Computed values

formula; symmetry; case; functional; remark; result
Nb2WSi2(101); P4/mbm, No. 127; 9.3 Å thick film; r2SCAN+SOC; -; electron work function 3.98 eV
Mn6Ge2P; P-62m; -; r2SCAN+rVV10; -; "mean density of states in a window of roughly ±0.2 eV centred on EF 0.270 states/eV per atom; spin polarization near the Fermi level -31.81 %; max. atomic spin moment ms 3.377 μ_B"
MgLaZn2In; I-4m2; (100) surface, 4.4 Å film; PBEsol; -; mean density of states in a window of roughly ±0.2 eV centred on EF 1.099 states/eV per atom
Y4BiAs2Se; P2/m, No. 10; neutral arsenic vacancy (V_As) (site 2 of 2), 32-atom simulation cell, with respect to the elemental phases; r2SCAN+D3(BJ)-ATM; -; defect formation energy 4.54 eV
CrRh3(100); I4/mmm, No. 139; 3.7 Å thick film; r2SCAN; doubtful; calculated band gap 0.00 eV
Sr2Zr3O8; C2/m, No. 12; -; r2SCAN+D3(BJ); -; ΔHf -3.60 eV per atom
RuPt(110); P4/mmm, No. 123; 5.7 Å thick film; r2SCAN; -; mean density of states in a window of roughly ±0.2 eV centred on EF 1.308 states/eV per atom
KMnO4; -; (001) film, about 11 Å thick, with S for the outermost O; HSE06; -; electron affinity χ 5.36 eV
TaW; P-1, No. 2; -; WC; -; mean density of states in a window of roughly ±0.4 eV centred on EF 0.703 states/eV per atom
C49 TiSi2; Cmcm, No. 63; molybdenum dopant on a silicon site (Mo_Si) (12-fold site), with 25% molybdenum; vdW-DF3-opt1; -; mean density of states in a window of roughly ±0.4 eV centred on EF 0.521 states/eV per atom
Li5PbNb2O8; P2, No. 3; close dopant pair; HSE06; -; "calculated energy gap between occupied and unoccupied states 0.000 eV; max. atomic spin moment ms 0.000 μ_B"
Pd5AgAu2; Cmmm, No. 65; -; EAM (force field); -; mean atomic volume 15.5 Å³ per atom